Computed values

According to HSE06 (partly with r2SCAN force constants) + T-matrix and Boltzmann transport, oxygen vacancies in alpha-Al<sub>2</sub>O<sub>3</sub> (R-3c, #167) (charge +2, no free-carrier scattering, 1e20 defects/cm³, averaged over directions) (remark: the same calculation in r2SCAN missed its lab check on dopants that give free carriers; the defect's scattering is probably a little low; a lower structure may have been missed; this charge state may not be the stable one) has a relative lowering of the 300 K lattice thermal conductivity of 17 % and a 1/κ<sub>defective</sub> − 1/κ<sub>pristine</sub> at 300 K of 5.4 m K/kW.